Calculated properties

the aqueous cleavage of the In-As bond of In(OH)2(H2O)-AsH2 (a cluster model of InAs) by HF, 2 further explicit waters, etchant at 1 mol/L, a path on which the metal first binds the new group by r²SCAN-D4/SMD//B3LYP-D4 (remark: this method missed its lab check; the metal has fewer neighbors than in many solids, so may react far more easily than its film; the metal may hold too few waters; ωB97M-V's barriers on metals are below measured ones) → effective activation Gibbs energy at 25 °C (maximum rise above the lowest preceding minimum, reactants included) 91.1 kJ mol⁻¹, lg(k/s⁻¹) per bond from Eyring theory at 25 °C and c(etchant) = 1 mol/L -3.2
amorphous indium gallium zinc oxide with an atomic ratio of In:Ga:Zn = 3:2:1, 10 O atoms (those within 4 Å of the defect) at an O vacancy (charge +2; the missing O was bonded to 1 In, 1 Ga and 2 Zn; nearest metals In at 2.2 Å, Zn at 2.3 Å, Ga at 2.5 Å, Zn at 2.6 Å and In at 3.6 Å) by r²SCAN (remark: not checked against measurements; a learned potential made the glass; includes a lasting rearrangement of the glass; without the cell's charged background, about 0.2 eV higher per unit of positive charge) → average defect-induced change in the initial-state O 1s binding energy of the same atoms 0.26 eV
monoclinic hafnium(IV) oxide, nitrogen-lithium pair (N_O–Li_i), charge 0, on the O site with 4 Hf at 2.14 to 2.25 Å, atom: N with 1 Li at 2.09 Å, 4 Hf at 2.14 to 2.22 Å and 3 O at 2.61 to 2.68 Å, part of the defect by PBEsol ΔSCF on r²SCAN geometries (remark: such values missed their lab check) → ΔEB(N 1s) relative to N_O (q = -1) 0.36 eV
4H-SiC [P63mc], Ga on Si's site next to interstitial F, in its lowest form at each charge by DD-r²SCAN (remark: the pair may not be bound; not checked against measurements) → lowest principal elastic dipole moment at charge -2 and EF = Ev (positive sign: defect expands the lattice) 16.2 eV, intermediate principal component of the defect elastic dipole in charge state -2, Fermi energy at the valence-band maximum, positive for a defect that expands the host 17.8 eV, highest elastic dipole principal value for the defect with charge -2, Fermi level at the top of the valence band (expansion positive) 25.3 eV